Calculated properties

Calculations on ZrCu intermetallic (#65) with MACE-MPA-0 (machine-learned potential) (remark: doubtful: it relaxed to a cell whose proportions differ from the given one's by over 8%) yield a volume per atom of 17.5 Å³/atom.
Calculations on ordered Cr2As0.5P0.5 (#123) (superlattice period 1 + 1) with r²SCAN (remark: not the ground state) yield a calculated band gap of 0.00 eV.
Calculations on ordered ZnS0.5Te0.25Se0.25 (#82) (superlattice period 1 + 1) with optB86b-vdW yield an average electron effective mass of 0.12 mₑ.
With vdW-DF-C09, we obtain for ordered Cs0.5K0.5BaSb (#164) (superlattice period 1 + 1) an average electron effective mass of 0.31 mₑ.